Computed values

Crystal, Symmetry, Functional, Nv at room temperature [cm⁻³], Spacing between the uppermost valence band and the next one of like spin [eV], Absolute energy difference between the majority- and minority-spin VBMs [eV]
MgNi3F8, R-3m, r2SCAN+U+rVV10, 3.5e+20, 0.00, 0.03